* amorphous Si2N2O with 1.7 NH2, 3.4 OH and 3.4 NH per nm², MoF6 adsorbed, 1.18 nm² cell: transition-state theory on optB88-vdW//r2SCAN+rVV10 (remark: not checked against measurements; includes a surface proton's move; one patch of a glass that a learned potential made; the slab has a lower form) Arrhenius activation energy of molecular desorption (250 °C) 1.07 eV, log10 of the rate constant of molecular desorption in s⁻¹ (150 °C) 5.8, log10 of the rate constant of molecular desorption in s⁻¹ (250 °C) 8.2, log10 of the rate constant of molecular desorption in s⁻¹ (350 °C) 9.9, log10 of the rate constant of molecular desorption in s⁻¹ (450 °C) 11.0
* gaseous CH3OO, name: methylperoxyl radical: ωB97X-D3(BJ) zero-point energy 1.184 eV, lowest harmonic wavenumber 147 cm-1, highest harmonic wavenumber 3188 cm-1
* hydroxylated (-111) surface of monoclinic HfO2 with 2.3 terminal and 2.3 bridging OH groups per nm², Cl atom (bonded to Zr, and to Hf of the surface; one of 2 alike) of intact adsorbed ZrCl4, adsorbate coverage of 0.76 per nm²: PBEsol ΔSCF on r2SCAN+rVV10 geometries (remark: not checked against measurements; at best metastable, as a reacted form is lower; a bond of the surface opens) core-level Cl 2p3/2 binding-energy shift (relative to Cl bonded to Zr in gaseous ZrCl4) -2.29 eV
* isolated neutral Ga–Os diatomic system, spin-polarized (unrestricted), lowest state found: scalar-relativistic CCSD(T) (remark: less sure, as one determinant describes the pair poorly; unlike r2SCAN's) net number of unpaired spins (1.4 Å apart) 1
* gas-phase reaction Hf(NMe2)3(NEt2) → Hf(NMe2)3 + NEt2: a collision-limit estimate on PBE0-D3(BJ) (remark: not checked against measurements) log10 of an upper bound on the high-pressure rate constant in s⁻¹ (200 °C) -21.2, log10 of an upper bound on the high-pressure rate constant in s⁻¹ (300 °C) -14.0, log10 of an upper bound on the high-pressure rate constant in s⁻¹ (400 °C) -9.0
* the reaction Si(CH3)3* → Si(CH3)2* + CH3* on Ru(0001): rev-vdW-DF2 Si-C distance in the transition state (breaking bond) 2.21 Å, magnitude of the transition state's imaginary frequency (rigid slab) 136 cm-1, net Bader charge on the adsorbate in the transition state 0.18 e, zero-point correction to the forward barrier -0.02 eV
* hexagonal SrCo2Al9 (P6/mmm), structure optimized with r2SCAN: DFT-HSE06 ballistic conductance per area (across the (0001) plane) 0.265 ×10¹⁵ S/m², ballistic conductance per area (across the (10-10) plane) 0.183 ×10¹⁵ S/m², ballistic conductance per area (across the (11-20) plane) 0.179 ×10¹⁵ S/m², ballistic conductance per area (across the (10-11) plane) 0.260 ×10¹⁵ S/m²
* gaseous Sc(OMe), name: methoxoscandium: ωB97X-D3(BJ) zero-point energy 1.127 eV, lowest harmonic wavenumber 138 cm-1, highest harmonic wavenumber 3109 cm-1
* Ti-substituted CaTiO3 perovskite (1 Ti replacing Ca, 1 Ca vacancy, 8-f.u. cell), minimum-energy arrangement among those tried, cell and ions relaxed to zero stress, Pmm2: HSE06 on r2SCAN+rVV10 geometries (remark: not checked against measurements) calculated band gap 3.8 eV
* clean amorphous InGaZnO4 surface, Co atom (bonded to 7 C, and to Ga of the surface) of intact adsorbed CoCp(CO)2, adsorbate coverage of 0.86 per nm²: HSE06 ΔSCF on r2SCAN+rVV10 geometries (remark: its lab check passed, but had no case like this; one small patch, and a learned potential made the glass; its calibration, in a metal, may not carry over; a bond of the surface opens; less sure for a transition metal in a compound) core-level Co 2p3/2 binding energy (from the vacuum level of the adsorbate-free surface, calibrated to one measured line) 786.68 eV
* Li_i in a-SiN:H ([H] = 20 at.%), EF = (E_VBM + E_CBM)/2: DD-PBE0 on r2SCAN geometries (remark: not checked against measurements; the glass is a bond-switching model) most stable charge state 1 e
* gas-phase EI fragmentation pathway SF6 + e⁻ → SF5 + F⁺ + 2e⁻: r2SCAN-D4//ωB97X-D3(BJ) (remark: not checked against measurements) thermochemical threshold energy at 0 K 21.69 eV
* Hf0.5Zr0.5O2 + 6.25 at.% Fe (cation basis), orthorhombic Pbca, antipolar, with 1.56% of O sites empty to balance the dopant charge, cell and ions relaxed to zero stress, single Hf15Zr15Fe2O63 SQS cell: HSE06 on r2SCAN+rVV10 geometries (remark: not checked against measurements) energy relative to the polar Pca21 phase -2.7 meV per formula unit
* amorphous In-Ga oxide (In:Ga = 1:1), Ga atom (bonded to 5 O; 3.18 Å from the defect) at an O vacancy (charge 0; the missing O was bonded to 1 In and 2 Ga; nearest metals Ga at 1.7 Å, Ga at 1.7 Å, In at 2.5 Å, In at 2.9 Å and Ga at 3.2 Å): LAK on r2SCAN geometries (remark: such values missed their lab check; a learned potential made the glass) quadrupole coupling C_Q of ⁷¹Ga 22.9 MHz
* gaseous LaCp3(OH2): PBE0-D3(BJ) shortest La-C distance (centre to ligand) 2.811 Å, longest La-C distance (centre to ligand) 2.883 Å, La-O distance (centre to ligand) 2.655 Å, intrinsic atomic orbital charge on the central La 1.11 e, Bader charge on the central La 1.90 e
* epitaxial Rh strained to the in-plane lattice of Ru(0001), 2 atomic layers thick: r2SCAN+rVV10 work function 5.22 eV, shortest distance from the first layer to substrate Ru 2.64 Å, Bader charge per atom of the first layer -0.01 e, magnitude of the top layer's Hirshfeld spin moment per atom 0.33 μB, top layer's d-band centre relative to the Fermi level -1.80 eV
* Si0.5Ge0.5(100) with OH on each dimer's Si and H on its Ge, on alternate sides of the row, with adsorbed N2, non-dissociative adsorption, θ = 0.82 nm⁻²: r2SCAN+rVV10 (remark: one random arrangement of the alloy) net Bader charge on the adsorbate 0.00 e, vacuum level shift on adsorption 0.04 eV
* AlMe3 adsorbed on TiN(111), with a full layer of O in the places of the next N, non-dissociative adsorption, θ = 1.08 nm⁻²: RPA@PBEsol//r2SCAN+rVV10 (remark: not checked against measurements; an idealized termination; counts from the monomer, though the vapour can be largely dimers; at best metastable, as a reacted form is lower in r2SCAN+rVV10; a bond of the surface opens) adsorption energy (negative if bound) -0.84 eV
* conversion of surface-bound Me-amd and CH3CH2OH into surface-bound HMe-amd and CH3CH2O on copper (111), HMe-amd: N,N'-dimethylacetamidine, Me-amd: N,N'-dimethylacetamidinate: r2SCAN+rVV10//rev-vdW-DF2 (remark: the same calculation in rev-vdW-DF2 missed its lab check; the top lies below the separated reactants or products) activation barrier from the separately adsorbed reactants -0.04 eV
* cubic aluminum (Al) (Fm-3m), unsupported (111) film with a thickness of 0.69 nm, made, 3-atomic-layer slab, ordered N adsorption on the top side at a coverage of 7.3 × 10¹⁴ atoms/cm²: DFT-r2SCAN (remark: this method missed its lab check on elements' work functions) work function (mean of the top and bottom faces) 4.37 eV
* the reaction Co(iPr-dad)2(g) + 1/3 Si3H8(g) → CoSi(s) + 2 CH3CH(CH3)NCCHNC(CH3)CH3(g) + 10/3 H2(g), iPr-dad: 1,4-diisopropyl-1,4-diazabutadiene: ωB97M-V with measured sublimation enthalpies and rev-vdW-DF2's formation energy of the solid (remark: this method missed its lab check) reaction enthalpy at 298 K 2.07 eV
* amorphous gallium-zinc oxide (5:1 Ga:Zn), O atom (neighbours Ga at 1.85 Å (which has 4 O), Ga at 1.88 Å (5 O), Zn at 2.02 Å (4 O)), quenched sample no. 1, free of defects: LAK ΔSCF on r2SCAN geometries (remark: not checked against measurements; a learned potential made the glass) core-level O 1s binding-energy shift (relative to its element's mean in the defect-free film) -0.15 eV
* loss of one O atom from adsorbed CO2 to the Rh(211) surface, leaving CO* and O*, at an oxygen precoverage of 15.0 atoms per nm², periodic surface cell of 1.07 square nanometres: harmonic transition-state theory on r2SCAN+rVV10//rev-vdW-DF2 (remark: the same calculation in rev-vdW-DF2 missed its lab check on clean surfaces' barriers; the surface itself rearranges; the barrier may be too high, as the path starts above the reactants' lowest state; the layer rearranges into a higher form than its reference, and a lower one may exist; the search may have missed a lower arrangement of the layer; the slab's lower magnetic state isn't used) log10 of the forward rate constant in s⁻¹ (200 °C) -13.6, log10 of the forward rate constant in s⁻¹ (300 °C) -9.4, log10 of the forward rate constant in s⁻¹ (400 °C) -6.5
* free-standing (110) film of 5 cation layers cut from zinc blende (F-43m) ZnO, indexing cell: 4.5 × 4.5 × 4.5 Å, adsorbates: none: HSE06 on r2SCAN+rVV10 geometries (remark: not checked against measurements) surface energy (mean of both faces) 1.0 J/m², energy relative to the bulk wurtzite (P63mc) phase 397.9 meV per cation, energy of the crystal that it was cut from relative to the bulk wurtzite (P63mc) phase 22.5 meV per cation, magnitude of the difference between its faces' vacuum levels 0.00 eV
* isolated neutral He–Ba diatomic system, lowest-lying state found, measured from the free-atom dissociation limit: scalar-relativistic MP2 (remark: not checked against measurements) interaction energy (1.4 Å apart) 8.868 eV, interaction energy (1.5 Å apart) 6.411 eV, interaction energy (1.6 Å apart) 4.625 eV, interaction energy (1.8 Å apart) 2.425 eV, interaction energy (2 Å apart) 1.328 eV, interaction energy (2.2 Å apart) 0.794 eV
* PF adsorbed on Si-terminated IrSi(011) (axes b < a < c): rev-vdW-DF2 net Bader charge on the adsorbate -0.14 e, work function change on adsorption (one adsorbate per 1.57 nm²) 0.10 eV, highest harmonic wavenumber of the adsorbate 736 cm-1
* AlN(10-10) slab with a single H adsorbed on every top-layer N and a single NH2 on every top-layer Al, band of the wag of NH2 bonded to Al (mixed with the torsion of NH2 bonded to Al; 5 modes per cell) at the reacting site before the step N-H* + HfCl4 → N-HfCl3* + HCl, slab model with a cell area of 0.9 nm²: DFT-PBEsol (remark: not checked against measurements; less sure, as it couples to atoms that were held) infrared intensity (per cell, field normal to the surface) 0.9 km/mol
* amorphous Al2O3 with 7.2 OH per nm², reaction C5H7O2* + H2 → Hacac + H* at a full inhibitor layer of acetylacetone (enol) (bound by Hacac + OH* → C5H7O2* + H2O; 3.6 per nm²), 1.11 nm² cell, gas at 10 Pa: transition-state theory on rev-vdW-DF2//r2SCAN+rVV10 (remark: r2SCAN+rVV10 missed its lab check on layers' densities and losses; one patch of a glass that a learned potential made; the loss may only thin the layer; the slab has a lower form) log10 of the net rate per site in s⁻¹, ignoring competing reactions (150 °C) -18.2, log10 of the net rate per site in s⁻¹, ignoring competing reactions (250 °C) -14.2, log10 of the net rate per site in s⁻¹, ignoring competing reactions (350 °C) -11.5, log10 of the net rate per site in s⁻¹, ignoring competing reactions (450 °C) -9.6
* Zn/Ge co-substituted wurtzite AlN with cation-site fractions of 16.7% Zn and 16.7% Ge, fully relaxed, single Al32Zn8Ge8N48 SQS, single domain: DFT-r2SCAN (remark: the same calculation in r2SCAN+rVV10 missed its lab check) piezoelectric constant d33 3.7 pm/V, piezoelectric constant d31 -1.7 pm/V, piezoelectric constant d15 -2.9 pm/V, piezoelectric constant d33,f of a clamped film (along c) 2.79 pm/V
* one chlorine atom introduced into the amorphous WSi2 structure, averaged over cells, excluding ZPE: DFT-r2SCAN (remark: not checked against measurements; the glass itself settled at a site, which makes this unsure; a site's energy may be too low, if the glass itself settled; a most stable site has a host atom moved to another place, and a lower one may have been missed; a learned potential made the glass) solution energy at the most stable site (per atom, from Cl2 gas) 0.71 eV
* the reaction CH3N(C)CH2CN(CH3)CH3* → CH3N(C)CH2CN(CH2)CH3* + H* on Ni(111): harmonic transition-state theory on rev-vdW-DF2 (remark: this method missed its lab check on barriers) log10 of the forward rate constant in s⁻¹ (200 °C) 6.3, log10 of the forward rate constant in s⁻¹ (300 °C) 7.6, log10 of the forward rate constant in s⁻¹ (400 °C) 8.5, log10 of the backward rate constant in s⁻¹ (300 °C, per site at unit coverages) 5.8
* shorted capacitor of polar (Pca21) Hf0.5Zr0.5O2 (001) on W(110) and under Mo(110), 8 cation planes thick, ordered alloy, bcc W and bcc Mo strained to fit the film, abrupt single-domain model, polarization counted from cubic fluorite: TASK on r2SCAN+rVV10 geometries (remark: not checked against measurements; sensitive to the k-mesh; such voltages were far off in lab checks, mostly with the wrong sign) built-in voltage (top electron barrier minus bottom, at zero displacement field) -0.18 V